Simulation summary

## SrAm2Ti2O7 (space group I4/mmm)
hybrid DFT (HSE06) results
sizes of the largest moments within atomic spheres (Am): 5.95 μB

## TiW (space group P21/m)
DFT (r2SCAN) results
electrons per atom (filled shells, Ti 3d): 2.9
band centre from the Fermi level (filled shells, Ti 3d): -1.31 eV
electrons per atom (filled shells, W 5d): 5.1
band centre from the Fermi level (filled shells, W 5d): -2.15 eV